compound, case, method, remark, switching barrier [meV per formula unit], "energy of the reversed state relative to the start, with the dopants left in place [meV per formula unit]", spontaneous polarization (half the charge switched along c) [μC/cm²]
polar orthorhombic (Pca21) ZrO2 with La on 3.12% of the cation sites and Ta on 3.12% of the cation sites, "cell relaxed to zero stress, single Zr30LaTaO64 SQS, all units switched together via the tetragonal structure", LDA, not checked against measurements, 34.4, -4.0, 55.4
"wurtzite AlN doped with In (8.33% of all cation sites), with the dopants restricted to alternating c-planes", "stress: 0, cell: Al44In4N48, polarization switching: homogeneous, path: via layered hexagonal", r2SCAN+rVV10, not checked against measurements, 281.3, 0.0, 132.8
"Pca2₁ HfO2 with 3.12% Sr on cation sites, compensated by vacancies on 1.56% of O sites", "film orientation (001), biaxial strain -3%, one Hf31SrO63 SQS, switching path: uniform, via Pbcm, oxygen through the cation planes", r2SCAN+rVV10, not checked against measurements, 123.9, -0.1, 63.9
Zn-Zr co-doped wurtzite GaN with 16.7% Zn and 16.7% Zr on the cation sites, "stress-free, single Ga32Zn8Zr8N48 special quasirandom structure, collective polarization reversal through the hexagonal-BN-like intermediate", PBEsol, not checked against measurements, 260.3, -4.1, 121.3